Simulation summary

## Cs2KAs (space group P63/mmc), at 300 K
r2SCAN+rVV10 results
phonon thermal conductivity in the a direction inside one 100 nm grain: 0.45 W/m-K
κL along b in a single 100 nm grain: 0.45 W/m-K
intragrain lattice thermal conductivity along c for a grain size of 100 nm: 0.52 W/m-K

## KLiPO3F·H2O (space group P2_1/c, No. 14), hole-type charge carriers
HSE06 with spin–orbit coupling results
remark: The holes are so heavy that they may hop rather than move in bands, which the calculation assumes
Seebeck coefficient at 600 K and a carrier concentration of 1e+18 cm⁻³: 800 μV/K
Seebeck coefficient at 600 K and a carrier concentration of 1e+19 cm⁻³: 601 μV/K
Seebeck coefficient at 600 K and a carrier concentration of 1e+20 cm⁻³: 403 μV/K
Seebeck coefficient at 600 K and a carrier concentration of 1e+21 cm⁻³: 200 μV/K